Simulation summary

rev-vdW-DF2 predicts that an ultrathin sheet of trigonal SiH in P-3m1 (4 layers) has an ionization potential of 5.32 eV.
DFT (PBEsol) predicts that the (010) surface of FeNbO4 in Cmmm (6.7 Å film) (remark: not the ground state) has an ionization potential of 6.05 eV.
DFT (PBEsol) predicts that the (11-20) face of trigonal LiAlS2 in P3m1 (5.6 Å film) has an ionization potential of 6.33 eV.
r2SCAN+D3(BJ) predicts that an ultrathin sheet of monoclinic Bi2Sb2Se3Te3 in Cm (1 layer) (remark: doubtful) has an ionization potential of 5.76 eV.
DFT (PBEsol) predicts that the (110) face of orthorhombic SnSiO4 in C2221 (15.3 Å film) has an ionization potential of 8.32 eV.
PBE0@PBE predicts that the (11-20) surface of CuPt-ordered Ga2PAs in R3m (7.8 Å film) has an ionization potential of 5.87 eV.
DFT (PBEsol) gives the (11-20) face of rhombohedral Ga2AsSb in R3m (4.2 Å film) an ionization potential of 5.02 eV.
DFT (PBEsol) predicts that an ultrathin sheet of Al4In2TeSe3S2 (remark: doubtful) has an ionization potential of 6.00 eV.
DFT (r2SCAN) gives the (100) surface of orthorhombic Bi2Se3 in Pnma (17.5 Å film) an ionization potential of 5.58 eV.
DFT (LDA) gives an ultrathin sheet of monoclinic WMoSe4 in C2/m (2 layers) an ionization potential of 5.29 eV.
r2SCAN+rVV10 predicts that a sheet of Bi2Sb2S3Te3 in Cm (2 layers) (remark: doubtful) has an ionization potential of 5.29 eV.
HSE06@PBE predicts that the (100) surface of SnSi3 in P2/m (11.4 Å film, hydrogen-capped) has an ionization potential of 4.76 eV.
vdW-DF-cx predicts that the (110) face of tetragonal Na2HgO2 in I4/mmm (9.8 Å film) has an ionization potential of 4.52 eV.
PBE0@PBE gives the (010) face of orthorhombic Ga2AlP2As in Imm2 (7.8 Å film) an ionization potential of 6.12 eV.
DFT (r2SCAN) predicts that the (11-20) face of rhombohedral AlBN2 in R3m (5.7 Å film) (remark: doubtful: the cells may differ in a second way, such as a distortion that only some of them made, so their differences needn't come from the stated change) has an ionization potential of 5.48 eV.
hybrid DFT (HSE06) predicts that an ultrathin sheet of InAlSeTe (remark: doubtful) has an ionization potential of 5.23 eV.
DFT (PBEsol) gives the (111) surface of diamond cubic Si in Fd-3m (9.4 Å film, hydrogen-capped) an ionization potential of 4.78 eV.
DFT (PBE) predicts that the (11-20) face of hexagonal delafossite ScCuO2 (6.4 Å film) has an ionization potential of 4.29 eV.
DFT (r2SCAN) predicts that the (110) face of orthorhombic AgPAsI in Pmm2 (11.0 Å film) (remark: doubtful: the cells may differ in a second way, such as a distortion that only some of them made, so their differences needn't come from the stated change) has an ionization potential of 4.92 eV.
HSE03 predicts that an ultrathin sheet of 2H-MoTe2 (3 layers) has an ionization potential of 5.03 eV. In experiments on MoTe2 (P63/mmc), the ionisation energy is 4.9 eV ((0001) face, photoemission).
DFT (PBEsol) predicts that the (001) face of tetragonal SnGeO4 in I41/a (8.0 Å film) has an ionization potential of 7.87 eV.
DFT (PBE) predicts that the (11-20) face of CuPt-ordered AlGaAs2 (6.1 Å film) has an ionization potential of 5.20 eV.
AM05 predicts that a slab cut parallel to the (001) plane of ZnP2 (about 14 Å thick) has an ionization potential of 4.77 eV.
DFT (PBEsol) gives the (11-20) face of trigonal Al2AsSb in P3m1 (6.3 Å film) an ionization potential of 5.11 eV.